- Rb2LiIrBr6 (rubidium lithium iridium bromide) in P-3m1, #164: HSEsol calculated band gap 3.05 eV